Computed values

Q: What does r2SCAN+rVV10 give for a short-circuited TaN(111)/Hf0.5Zr0.5O2(001)/TaN(111) capacitor with Ta-terminated electrodes and monoclinic P21/c Hf0.5Zr0.5O2 (8 cation planes thick, ordered alloy, clamped to the polar phase's lattice, twofold axis a along the polar phase's long axis, rock-salt TaN strained to fit the film, abrupt single-domain model, at the wider of its two interfaces) (remark: not checked against measurements; the film reconstructed here)?
A: The areal density of contacts from the film's O to the electrode's Ta is 18.9 per nm², the shortest length of contacts from the film's O to the electrode's Ta is 2.06 Å, the mean length of contacts from the film's O to the electrode's Ta is 2.21 Å, the areal density of contacts from the film's Hf to the electrode's Ta is 15.1 per nm², the shortest length of contacts from the film's Hf to the electrode's Ta is 2.80 Å and the mean length of contacts from the film's Hf to the electrode's Ta is 3.28 Å.